First-principles data

At the r²SCAN level, BiHf6In [No. 200] (fixed Ti6InBi cell) shows a K_0 of 222 GPa.

At the PET-OMAD-S (machine-learned potential) level, simple cubic arsenic shows a polycrystalline longitudinal sound velocity of 4.716 km s⁻¹, a polycrystalline transverse sound velocity of 2.645 km s⁻¹ and a Debye temperature Θ_D from the average sound velocity of 325.3 K. In the lab, As (R-3m) shows a Debye temperature of 282 K (calorimetric, limit T to 0 K).

According to r²SCAN, NNi6Zn2 [No. 123] has a near-Fermi-level density of states (DOS, window half-width ≈ 0.2 eV) of 0.693 states/eV per atom.

According to HSE06, Co2Cr [No. 63] (-1% (001) biaxial strain) has an average volume per atom of 9.9 A^3/atom.

According to B3LYP, GeSi5 [P3m1] (-1.2% uniaxial strain along [11-20]) has a theoretical bandgap energy of 1.47 eV.

At the HSE06 level, As3Ga7P3Sb [No. 44] shows a theoretical E_g^dir of 1.376 eV.

According to MACE-MPA-0 (machine-learned potential), CoMgRhZr [No. 111] (remark: without LO-TO splitting) has an ω_max(Γ) of 317 cm-1.

According to PBEsol, H7K3Si [No. 127] has an average volume per atom of 13.5 A^3/atom.